DFT results

Task: estimate the Stillinger-Weber (force field) result for Hg4CdSe2Te3 (Imm2).
Answer: wavenumber of the lowest-lying optical phonon at the Brillouin zone centre (negative if imaginary) 32.35 1/cm

Task: estimate the GGA-PBEsol result for TaRuPt4 (F-43m) (remark: doubtful).
Answer: density of electronic states g(E) within roughly 0.2 eV on either side of the Fermi level 0.724 states/eV per atom and highest spin moment of any atom 1.073 μ_B